Simulation summary

## Zr3TaIn2C2 (space group P3m1)
WC results
remark: doubtful: it includes the strain energy of another functional's geometry
energy of formation: -0.73 eV per atom

## Au2ZnSnS4 (space group P-42c)
WC results
remark: doubtful: it includes the strain energy of another functional's geometry
energy of formation: -0.22 eV per atom

## BeCu3S4 (space group P-43m)
r2SCAN+D3(BJ) results
energy of formation: -0.52 eV per atom

## Eu2Zn6Ge3 (space group P-62m)
PBE+U results
energy of formation: -0.34 eV per atom

## CoPt2Ni (space group P4/mmm)
GGA-PBEsol results
energy of formation: -0.10 eV per atom

## MgIn2SiSn2 (space group Ibam)
GGA-PBEsol results
energy of formation: 0.08 eV per atom

## Ta3TiO8 (space group I-42m)
HSE results
energy of formation: -2.70 eV per atom

## Mo5Al2C3 (space group R-3m)
r²SCAN results
energy of formation: -0.13 eV per atom

## YInCu2O2Se2 (space group P4mm)
GGA-PBEsol results
energy of formation: -1.34 eV per atom

## RbSeO2F (space group P21/m)
GGA-PBEsol results
energy of formation: -1.58 eV per atom

## BaAs2Nb2O9 (space group I4/mmm)
MACE-MPA-0+D3(BJ) (machine-learned potential) results
energy of formation: -2.22 eV per atom

## PbS2O8 (space group C2/m)
DFT-LDA results
energy of formation: -1.39 eV per atom

## CdHg3S3Se (space group R3m)
WC results
remark: doubtful: it includes the strain energy of another functional's geometry
energy of formation: -0.35 eV per atom

## Hf2Zn3Si (space group Fmmm)
PET-OMAD-S (machine-learned potential) results
energy of formation: -0.38 eV per atom

## C6H7ClO3 (space group P1)
r2SCAN+D3(BJ) results
energy of formation: -0.29 eV per atom

## Ca2BiTaO6 (space group Amm2)
WC results
remark: doubtful: it includes the strain energy of another functional's geometry
energy of formation: -2.47 eV per atom